MoSi2-type Au2Al (I4/mmm) by r2SCAN => absorption cross section per unit volume of a small sphere in water from 400 to 700 nm 15 μm²/μm³, absorption cross section per unit volume of a small sphere in water from 700 to 1350 nm 4.5 μm²/μm³